Computed values

r2SCAN meta-GGA gives Ti5MoPt2 (space group I4/mmm, #139) an electrons per atom (filled shells, Ti 3d) of 2.9, a band centre from the Fermi level (filled shells, Ti 3d) of -1.72 eV, an electrons per atom (filled shells, Mo 4d) of 5.5, a band centre from the Fermi level (filled shells, Mo 4d) of -1.76 eV, an electrons per atom (filled shells, Pt 5d) of 8.9 and a band centre from the Fermi level (filled shells, Pt 5d) of -4.24 eV.
r2SCAN meta-GGA gives BaGa2Sn4 (space group Cmmm, #65) an electrons per atom (filled shells, Ba 5p) of 6.0, a band centre from the Fermi level (filled shells, Ba 5p) of -14.22 eV, an electrons per atom (filled shells, Ga 4s) of 1.3, a band centre from the Fermi level (filled shells, Ga 4s) of -6.02 eV, an electrons per atom (filled shells, Ga 4p) of 2.1 and a band centre from the Fermi level (filled shells, Ga 4p) of -3.53 eV.
r2SCAN meta-GGA predicts that BaCu4Sn2 (space group I4/mcm, #140) has an electrons per atom (filled shells, Ba 5p) of 6.0, a band centre from the Fermi level (filled shells, Ba 5p) of -13.73 eV, an electrons per atom (filled shells, Cu 3d) of 9.8, a band centre from the Fermi level (filled shells, Cu 3d) of -3.05 eV, an electrons per atom (filled shells, Sn 5s) of 1.6 and a band centre from the Fermi level (filled shells, Sn 5s) of -7.68 eV.
r2SCAN meta-GGA gives pyrochlore Ca2Nb2O7 an electrons per atom (filled shells, Nb 4d) of 2.5, a band centre from the valence band top (filled shells, Nb 4d) of -5.10 eV, an electrons per atom (filled shells, O 2p) of 5.0 and a band centre from the valence band top (filled shells, O 2p) of -3.21 eV.
r2SCAN meta-GGA gives Hf3CoBi (space group P21/m, #11) an electrons per atom (filled shells, Bi 6p) of 3.6 and a band centre from the Fermi level (filled shells, Bi 6p) of -3.49 eV.
r²SCAN+rVV10 gives AgAuSn2Se4 (space group Fmm2, #42) an electrons per atom (filled shells, Ag 4d) of 9.9, a band centre from the Fermi level (filled shells, Ag 4d) of -3.90 eV, an electrons per atom (filled shells, Au 5d) of 9.7, a band centre from the Fermi level (filled shells, Au 5d) of -3.47 eV, an electrons per atom (filled shells, Sn 5s) of 1.6 and a band centre from the Fermi level (filled shells, Sn 5s) of -7.12 eV.
r2SCAN meta-GGA predicts that Sc2MnFeSi2C (space group Cm, #8) has an electrons per atom (filled shells, Si 3p) of 3.2, a band centre from the Fermi level (filled shells, Si 3p) of -3.49 eV, an electrons per atom (filled shells, C 2p) of 3.4 and a band centre from the Fermi level (filled shells, C 2p) of -3.77 eV.
r²SCAN+rVV10 predicts that BaAgAsS3 (space group C2/m, #12) has an electrons per atom (filled shells, As 4p) of 2.9, an electrons per atom (filled shells, S 3p) of 4.9 and a band centre from the valence band top (filled shells, S 3p) of -2.67 eV.
r²SCAN+rVV10 gives CsAs2Se3 (space group Pnma) an electrons per atom (filled shells, Cs 5p) of 6.0, a band centre from the valence band top (filled shells, Cs 5p) of -8.03 eV, an electrons per atom (filled shells, As 4s) of 1.8, a band centre from the valence band top (filled shells, As 4s) of -10.26 eV, an electrons per atom (filled shells, As 4p) of 2.9 and an electrons per atom (filled shells, Se 4p) of 4.5.
r2SCAN meta-GGA predicts that ScNi6Ge4 (space group P-6m2, #187) has an electrons per atom (filled shells, Sc 3d) of 1.9, a band centre from the Fermi level (filled shells, Sc 3d) of -2.48 eV, an electrons per atom (filled shells, Ni 3d) of 8.9, a band centre from the Fermi level (filled shells, Ni 3d) of -2.34 eV, an electrons per atom (filled shells, Ge 4s) of 1.5 and a band centre from the Fermi level (filled shells, Ge 4s) of -9.77 eV.
r²SCAN+U predicts that CaCuO2 (space group C2/m, #12) has an electrons per atom (filled shells, Cu 3d) of 9.2, a band centre from the valence band top (filled shells, Cu 3d) of -3.62 eV, an electrons per atom (filled shells, O 2p) of 5.3 and a band centre from the valence band top (filled shells, O 2p) of -2.47 eV.
r2SCAN meta-GGA predicts that La2(SO4)3 (space group C2/c) has an electrons per atom (filled shells, La 5d) of 1.0, a band centre from the valence band top (filled shells, La 5d) of -4.02 eV, an electrons per atom (filled shells, La 4f) of 0.2, a band centre from the valence band top (filled shells, La 4f) of -2.41 eV, an electrons per atom (filled shells, S 3p) of 1.2 and a band centre from the valence band top (filled shells, S 3p) of -6.02 eV.
r2SCAN meta-GGA predicts that TbVB4 (space group Pbam, #55) has an electrons per atom (filled shells, Tb 5d) of 2.1, a band centre from the Fermi level (filled shells, Tb 5d) of -3.56 eV, an electrons per atom (filled shells, V 3d) of 3.7, a band centre from the Fermi level (filled shells, V 3d) of -2.18 eV, an electrons per atom (filled shells, B 2p) of 2.5 and a band centre from the Fermi level (filled shells, B 2p) of -4.01 eV.
r²SCAN+U gives Ac2MnScO6 (space group P4/mmm, #123) an electrons per atom (filled shells, Mn 3d) of 4.9, a band centre from the Fermi level (filled shells, Mn 3d) of -4.90 eV, an electrons per atom (filled shells, Sc 3d) of 1.2, a band centre from the Fermi level (filled shells, Sc 3d) of -5.12 eV, an electrons per atom (filled shells, Ac 6d) of 1.0 and a band centre from the Fermi level (filled shells, Ac 6d) of -4.98 eV.
r2SCAN meta-GGA predicts that LaPd2Si (space group Cmcm, #63) has an electrons per atom (filled shells, Si 3p) of 2.8 and a band centre from the Fermi level (filled shells, Si 3p) of -3.39 eV.
r2SCAN meta-GGA predicts that LaMnAgGe2 (space group I-4m2, #119) has an electrons per atom (filled shells, Ag 4d) of 9.7, a band centre from the Fermi level (filled shells, Ag 4d) of -5.61 eV, an electrons per atom (filled shells, Ge 4s) of 1.4, a band centre from the Fermi level (filled shells, Ge 4s) of -9.10 eV, an electrons per atom (filled shells, Ge 4p) of 3.2 and a band centre from the Fermi level (filled shells, Ge 4p) of -3.08 eV.